DFT results

With HSE, we obtain for pyrite-type GeN₂ a theoretical bandgap energy of 3.68 eV.
Calculations on trigonal WMoNaK₃O₈ (P3m1, no. 156) (+0.5% [11-20] uniaxial strain) with r²SCAN yield a theoretical bandgap energy of 5.03 eV.
With HSE, we obtain for orthorhombic GaIn₂BP₄ (Pmm2, no. 25) a theoretical bandgap energy of 1.26 eV.
Calculations on trigonal Bi₂Zn₂KRb (P-3m1, no. 164) with HSE yield a theoretical bandgap energy of 0.00 eV.
With GW (G₀W₀@r²SCAN), we obtain for rhombohedral Sr₂AsI (R-3m, no. 166) (-1.5% [1-100] uniaxial strain) a theoretical bandgap energy of 2.60 eV.
With DD-r²SCANH, we obtain for rhombohedral BSe (R3m, no. 160) (fixed BS cell) a theoretical bandgap energy of 2.36 eV.
Calculations on Ti2PtPdGa2 (P-6m2) (at 8 GPa) with GGA-PBEsol yield a theoretical bandgap energy of 0.00 eV.
With LDA, we obtain for hexagonal AlNbTi₆C₄ (P-6m2, no. 187) a theoretical bandgap energy of 0.00 eV.